First-principles data

With GGA-PBEsol, we obtain for zb-Zn$_{0.67}$Mg$_{0.33}$O with 8.33% of the cations replaced by Na and 4.17% of the O sites left vacant for charge compensation (no applied stress, one SQS realization with cell contents Zn$_{28}$Mg$_{16}$Na$_4$O$_{46}$) (remark: the same calculation in HSE06 missed its lab check) a computed band-gap energy (counting any defect levels) of 1.17 eV. With LDA, we obtain for Ti-doped orthorhombic Pbcn HfO$_2$ with 6.25% of cation sites doped (polar-phase (001) in-plane lattice, ε$_∥$ = +2%, this phase in its lowest-energy epitaxial orientation, single quasirandom Hf$_{30}$Ti$_2$O$_{64}$ supercell) (remark: not checked against measurements) a computed band-gap energy (counting any defect levels) of 3.14 eV. Calculations on polar orthorhombic (Pca21) HfO$_2$ with Gd on 6.25% of the cation sites and compensating vacancies on 1.56% of the O sites (ε = +1% (biaxial), (111) film, Hf$_{30}$Gd$_2$O$_{63}$ SQS supercell, uniform P reversal, spacer and polar layers trading places) with HSE06 on r2SCAN+rVV10 geometries (remark: another path to the same state is lower; 4f levels left out) yield a computed band-gap energy (at the transition state) of 5.11 eV. With GGA-PBEsol, we obtain for tetragonal (P42/nmc) Hf$_{0.5}$Zr$_{0.5}$O$_2$ co-doped with 3.12 at.% Ga and 3.12 at.% P (cation basis) (no applied stress, one SQS realization with cell contents Hf$_{15}$Zr$_{15}$GaPO$_{64}$) (remark: not checked against measurements; the tetragonal cell is distorted, and is tetragonal only on average) a computed band-gap energy (counting any defect levels) of 4.18 eV.